Q: What does r2SCAN molecular dynamics give for the recoil ejection of Si from the surface of bare (100) face of Si₀.₅Ge₀.₅ reconstructed into a p(2×2) pattern of tilted dimers (kick 50° from the outward normal at a random open azimuth to the Si atom, which has 3 Si-Ge bonds to the surface and lies 0.88 Å below the highest atom, 1.22 nm² cell at 0 K, one trajectory after a recoil of 7.029 eV)?
A: The force pulling the Si back (at 12.16 fs) is -0.24 eV/Å, the force pulling the Si back (at 22.95 fs) is -0.17 eV/Å, the force pulling the Si back (at 34.53 fs) is 1.79 eV/Å, the force pulling the Si back (at 47.98 fs) is 1.86 eV/Å, the force pulling the Si back (at 64.67 fs) is 1.06 eV/Å and the force pulling the Si back (at 87.41 fs) is 0.46 eV/Å.

Task: estimate the r2SCAN molecular dynamics result for the recoil ejection of Si from the surface of bare Si(100), with buckled dimers (p(2×2)) (kick 50° from the outward normal at a random open azimuth to the Si atom, which has 3 Si-Si bonds to the surface and is outermost, 1.18 nm² cell at 0 K, one trajectory after a recoil of 14.27 eV).
Answer: force pulling the Si back (at 100.7 fs) 0.30 eV/Å

Task: estimate the r2SCAN molecular dynamics result for the recoil ejection of Si from the surface of restructured a-Si₃N₄ with NH₂ and NH (single trajectory, Si bonded to 4 N atoms of the slab and 3.29 Å lower than the highest atom, given 19.35 eV of kinetic energy along the outward normal, 1.16 nm² supercell, T = 0 K) (remark: a learned potential made the glass).
Answer: force pulling the Si back (at 4.81 fs) 11.35 eV/Å, force pulling the Si back (at 10.4 fs) 2.49 eV/Å, force pulling the Si back (at 16.51 fs) 3.13 eV/Å, force pulling the Si back (at 21.97 fs) 3.27 eV/Å, force pulling the Si back (at 29.17 fs) 4.26 eV/Å and force pulling the Si back (at 37.57 fs) 3.48 eV/Å